With r2SCAN meta-GGA, we obtain for Nb migration by the vacancy mechanism in Zr (P63/mmc) (on Zr's site, paired with a vacancy of Zr) a magnetic moment of Nb (in the lowest state) of 0 μB, a relaxation volume (in the lowest state) of -15.9 Å³ and a shortest Nb-Zr distance (in the lowest state) of 3.11 Å.